DFT results

the study of a defect (r²SCAN, against HSE06's band edges) gives interstitial S in InAlN2 (space group Pmc21) a defect's formation energy in mid-gap, under the growth that favours it of 5.00 eV and an interstitial's formation energy in mid-gap, from its element of 3.59 eV.
r²SCAN predicts that the PdTiGe(101) surface (space group Pnma) has a work function of 4.1 eV.
r²SCAN gives PtCuAsSe2 (space group Cmc2_1) an energy of formation of -0.4 eV/atom.
r²SCAN+rVV10 predicts that In2SbAs (space group P-4m2) has a net moment of 0.0 μB/atom.
r²SCAN predicts that CuPtPd2 (space group Cmmm) has a volume of 14 Å³/atom.
r²SCAN predicts that the Zr4SiC2(0001) surface (space group P6_3/mmc) has an adsorption energy of whole NH3 in r2SCAN of -0.93 eV.
r²SCAN gives the (101) surface of MnNi4Zn3 (space group I4/mmm) (remark: on the MnNi2Zn side of (101), S next to Mn and Ni, H to Mn, Ni and Zn) an energy of H2S's fragments side by side in r2SCAN of -1.28 eV.
a learned potential, on slabs that it relaxed and DFT didn't predicts that ScZr2Bi (space group Cmcm) has a mean surface energy of the equilibrium shape, from slabs that a learned potential relaxed and DFT didn't of 1.27 J/m², a share of the equilibrium shape on its main form of face, from slabs that a learned potential relaxed and DFT didn't of 36 %, a flatness of the equilibrium shape, from slabs that a learned potential relaxed and DFT didn't of 1.537, an elongation of the equilibrium shape, from slabs that a learned potential relaxed and DFT didn't of 1.01 and a sphericity of the equilibrium shape, from slabs that a learned potential relaxed and DFT didn't of 0.90.
HSE06 gives BiSm3O6 (space group Ia-3) (remark: 4f levels left out) a theoretical band gap of 3.5 eV.
r²SCAN predicts that an interstitial F atom (F_i) in Mn4Si7 (space group P-4c2) (remark: with the framework broken) has a binding energy of one added F atom of -0.47 eV.
r²SCAN gives Hf5C4O (space group C2/m) (slab: large) an adsorption energy of H by r2SCAN of -0.19 eV.
r²SCAN gives Nb3K2Se6 (space group Amm2) a shear modulus of 29 GPa and a Young's modulus of 74 GPa.
r²SCAN predicts that FeMn4Si3 (space group P-31m) has a largest atomic moment of 3.22 μB, a magnetisation of 1.59 T, a size of the spin polarisation at Fermi level of 30 % and a lead of parallel spins over the best other order of 105 meV per magnetic atom.
r²SCAN gives Y4P3Se (space group I4/mmm) a volume of 23 Å³/atom.
r²SCAN+rVV10 predicts that the (301) surface of SnSe2 (space group I4/mcm) has a surface energy of 0.3 J/m2.
r²SCAN+DMFT at 600 K with a fixed double counting, paramagnetic predicts that SnCoFe2 (space group F-43m) (double counting: fixed, kelvin: 600) has a paramagnet's gap by DMFT of 0.0 eV, a paramagnet's largest lasting local moment along one axis by DMFT of 2.54 μB and a largest instantaneous local moment along one axis by DMFT of 2.75 μB.
r²SCAN predicts that a neutral vacant In site (VIn) in InSc2Se (space group P6_3/mmc) has a change of the net moment by a vacancy of 1.28 μB.
r²SCAN gives beta-Co2As2O7 (space group C2/m) an energy of formation of -1.3 eV/atom.
r²SCAN predicts that IrNi2Hf (space group P4/mmm) has a net moment of 0.1 μB/atom.
r²SCAN predicts that Sc12Ni6Ge (space group Im-3) has a net moment of 0.0 μB/atom.
r²SCAN+rVV10 gives alacranite (As8S9) a theoretical band gap of 1.9 eV.
r²SCAN predicts that the (001) surface of Cu4FeS4 (space group I-42m) has an adsorption energy of O by r2SCAN of 2.292 eV.
r²SCAN gives CuAg2NaTe2 (space group C2/m) a density of 6.32 g/cm³, an energy above competing phases of 43 meV/atom and a cohesive energy of 2.87 eV/atom.
r²SCAN+rVV10 predicts that the wurtzite HgTe(21-30) surface (space group P6_3mc) (remark: perhaps lowered by a distortion) has a surface energy of 0.2 J/m2.